Calculations on AlAgMg2S4 [I-42m] with HSE06 yield a calculated bandgap of 3.52 eV.
Calculations on Br substituting for Cl (2-fold site) in H8CdCuO4Cl4 [P-1] (1 in 12) with LDA yield a largest on-site spin moment of 0.502 Bohr magnetons.
Calculations on a (10-10)-oriented surface of SnLiS2 [R-3m] (6.5 Å film) with LDA yield a density of electronic states g(E) within roughly 0.2 eV on either side of the Fermi level of 0.206 states/eV per atom.
Calculations on Au4Co4TiHf7 [Cm] with r²SCAN yield an atomic volume of 17.4 Å³ per atom.
With r²SCAN, we obtain for a (10-10)-oriented surface of Zn2Rh3Zr [P-3m1] (3.8 Å film) (remark: doubtful) a density of electronic states g(E) within roughly 0.2 eV on either side of the Fermi level of 0.730 states/eV per atom.
With r²SCAN+rVV10, we obtain for a (101)-oriented surface of SnCoTi4 [P4/mcc] (6.0 Å film) an E_surf of 1.80 J m-2.
Calculations on Mg2TeS [Cm] with PET-OMAD-S (machine-learned potential) yield an atomic volume of 27.4 Å³ per atom.
Calculations on Sb replacing P (Sb_P) (site 3 of 3) in Na2Ge3P3 [P-1] (1 in 18) with optB88-vdW yield a calculated maximum gap around the Fermi energy of 1.123 eV and a calculated energy gap between occupied and unoccupied states of 1.123 eV.